Simulation summary

At the r²SCAN level, hexagonal NaY3SiS7 (P6_3, no. 173) shows a mass-specific isochoric heat capacity at 298 K of 0.491 kJ/(kg K).

According to HSE06 + SOC, free holes in orthorhombic BaZn2(BO3)2 (P2_12_12_1, no. 19) (remark: The holes are so heavy that they may hop rather than move in bands, which the calculation assumes) has a thermoelectric power at 300 K and a carrier density of 1e+18 cm⁻³ of 815 μV K⁻¹, a thermoelectric power at 300 K and a carrier density of 1e+19 cm⁻³ of 616 μV K⁻¹, a thermoelectric power at 300 K and a carrier density of 1e+20 cm⁻³ of 418 μV K⁻¹ and a thermoelectric power at 300 K and a carrier density of 1e+21 cm⁻³ of 222 μV K⁻¹.

According to r²SCAN, orthorhombic ZnCrTiS4 (Imma, no. 74) (for T = 600 K) has a 50% thermal conductivity accumulation frequency at 100 nm grain size of 68 cm^-1 and a 90% thermal conductivity accumulation frequency at 100 nm grain size of 164 cm^-1.

At the r²SCAN level, alpha-dibismuth trimolybdenum dodecaoxide shows a frequency of the highest phonon mode of 984 cm^-1, an average phonon frequency of 363 cm^-1, a Θ_D from the first moment of the phonon DOS of 696 K, a maximum phonon gap of 40 cm^-1, an E_ZPE of 67.5 meV/atom and a mass-specific isochoric heat capacity at 298 K of 0.357 kJ/(kg K).